DFT results

ωB97X-D3(BJ) predicts that gaseous GeMe3(OH)⁺ (doublet, cation of: hydroxytrimethylgermane) has a highest Hirshfeld spin population on one methyl ligand of 0.67 and a Hirshfeld spin population on the hydroxo ligand of 0.09.

ωB97X-D3(BJ) gives gaseous GaMe3(AsH3)⁺ (doublet, cation of: (arsine)trimethylgallium) a highest Hirshfeld spin population on one methyl ligand of 0.76 and a Hirshfeld spin population on the arsine ligand of 0.01.

ωB97X-D3(BJ) predicts that gaseous SiMe3(NHtBu)⁺ (doublet, cation of: (tert-butylamino)trimethylsilane) has a highest Hirshfeld spin population on one methyl ligand of 0.03 and a Hirshfeld spin population on the tert-butylamido ligand of 0.91.

ωB97X-D3(BJ) gives gaseous AlMe2(OtBu)⁻ (doublet, anion of: (tert-butoxo)dimethylaluminium) (remark: the ion is at best metastable) a highest Hirshfeld spin population on one methyl ligand of 0.09 and a Hirshfeld spin population on the tert-butoxo ligand of 0.12.

ωB97X-D3(BJ) gives gaseous InMe2(OSiH3)⁺ (doublet, cation of: dimethyl(siloxo)indium) a highest Hirshfeld spin population on one methyl ligand of 0.74 and a Hirshfeld spin population on the siloxo ligand of 0.06.

ωB97X-D3(BJ) gives gaseous SnMe3(NHtBu)⁻ (doublet, anion of: (tert-butylamido)trimethyltin) (remark: the ion is at best metastable) a highest Hirshfeld spin population on one methyl ligand of 0.23 and a Hirshfeld spin population on the tert-butylamido ligand of 0.29.

ωB97X-D3(BJ) gives gaseous AlMe3(SMe2)⁺ (doublet, cation of: (dimethyl sulfide)trimethylaluminium) a highest Hirshfeld spin population on one methyl ligand of 0.77 and a Hirshfeld spin population on the dimethyl sulfide ligand of 0.01.

ωB97X-D3(BJ) predicts that gaseous SnMe3(SiMe3)⁻ (doublet, anion of: trimethyl(trimethylsilyl)tin) (remark: the ion is at best metastable) has a highest Hirshfeld spin population on one methyl ligand of 0.22 and a Hirshfeld spin population on the trimethylsilyl ligand of 0.37.

ωB97X-D3(BJ) predicts that gaseous GaMe2(O2CH)⁺ (doublet, cation of: (formato)dimethylgallium) has a highest Hirshfeld spin population on one methyl ligand of 0.70 and a Hirshfeld spin population on the formato ligand of 0.02.

ωB97X-D3(BJ) predicts that gaseous GaMe2(OH)⁺ (doublet, cation of: hydroxodimethylgallium) has a highest Hirshfeld spin population on one methyl ligand of 0.71 and a Hirshfeld spin population on the hydroxo ligand of 0.02.